Computed values

crystal & symmetry & theory & formation energy [eV per atom] \\
\hline
KSrIrH6 & F-43m & r2SCAN meta-GGA & -0.6 \\
CsMnAcBr6 & P-31c & r²SCAN+U+rVV10 & -1.9 \\